Computed values

* the reaction AlI3* → AlI2* + I* on Al/Co-terminated CoAl(110): harmonic transition-state theory on optB88-vdW//rev-vdW-DF2 (remark: the same calculation in rev-vdW-DF2 missed its lab check on barriers; an adsorbate has partly split; it probably has a faster way to split) log10 of the rate constant of the forward reaction in s⁻¹ at 200 °C 11.5, log10 of the rate constant of the forward reaction in s⁻¹ at 300 °C 11.7, log10 of the rate constant of the forward reaction in s⁻¹ at 400 °C 11.8
* CH₂C* → CH₂* + C* on Si-terminated PtSi(011) (b < a < c setting): harmonic transition-state theory on RPBE//rev-vdW-DF2 (remark: the surface itself rearranges) log10 of the rate constant of the forward reaction in s⁻¹ at 200 °C -13.4, log10 of the rate constant of the forward reaction in s⁻¹ at 300 °C -8.8, log10 of the rate constant of the forward reaction in s⁻¹ at 400 °C -5.5